DFT results

1. SrCa3Rh(001) slab [P-1], 21.1 Å thick layer: DFT (r2SCAN) work function Φ 2.61 eV
2. HfAu8 [I4/mmm]: DFT-PBEsol DOS near E_F (about ±0.4 eV) 0.478 states/eV per atom
3. Ba4SbTe2Br [I4/mmm], (100) surface, 3.4 Å film: rev-vdW-DF2 ionization potential 3.25 eV
4. Al8As3PSb4 [R-3m]: SCAN+rVV10 DOS near E_F (about ±0.4 eV) 0.336 states/eV per atom
5. YSbS3 [P21/m]: DFT-PBEsol directional harmonic mean hole mass ⟨1/m_h*⟩⁻¹ 0.609 m_e, isotropic shear modulus μ (Hill approximation) 31.94 GPa, isotropic Young's modulus in the Voigt–Reuss–Hill (VRH) scheme 82.22 GPa, ν_H 0.287, polycrystalline longitudinal elastic wave velocity v_l 4.837 km s⁻¹
6. magnesium sesquicarbide [Pnnm], Re replacing Mg (Re_Mg), 1 of 16 replaced: TM (remark: doubtful: it includes the strain energy of another functional's geometry) ΔE_sub 4.47 eV
7. AgTl2I3 [R-3], Te replacing I (Te_I) (1-fold site), 1 of 18 replaced: DFT-PBEsol total spin magnetic moment of the cell 1 μB, largest atomic spin magnetic moment 0.318 μB
8. CoPdSi4 [R-3m]: DFT (r2SCAN) volume 14.0 Å^3/atom
9. monoclinic tungsten(VI) oxide [P21/c], Sn replacing W (Sn_W) (site 1 of 2), 1 of 8 replaced: DFT (r2SCAN) lattice parameter a 7.711 Å, lattice parameter b 7.664 Å, c lattice constant 10.88 Å, average nearest-neighbor distance at the 6-coordinate dopant site 2.019 Å, change in cell volume per atom 5.346 %
10. RbLiGeF6 [P312]: r²SCAN+D3(BJ) E_f -2.99 eV per atom
11. ordered In0.75Ga0.25Te [Cm]: DFT (LDA) (remark: doubtful: the gap is so narrow that the bands may be crossed or inverted) theoretical E_gap 0.10 eV
12. YSc2In3N6 [P4/mmm]: BLYP theoretical widest gap in the density of states around E_F 0.451 eV, theoretical E_gap (HOMO-LUMO) 0.451 eV
13. ordered SnTe0.625S0.375 [Cm]: r²SCAN+rVV10 density 5.846 g/cm^3, average nearest-neighbor distance 2.746 Å, lattice parameter a 9.475 Å, lattice parameter b 8.509 Å, c lattice constant 11.87 Å, β (conventional cell) 90.25 deg
14. gray antimony (Sb): hybrid DFT (HSE06) theoretical E_gap 0.00 eV [observed: Sb (amorphous): band gap = 0.1 eV]
15. Ga2S2Te [I41md], Fe replacing Ga (Fe_Ga), 1 of 16 replaced: DFT (LDA) (remark: doubtful: it includes the strain energy of another functional's geometry) ΔE_sub 1.81 eV
16. AuAgSn2 [P21/m]: DFT-PBEsol compression modulus 83 GPa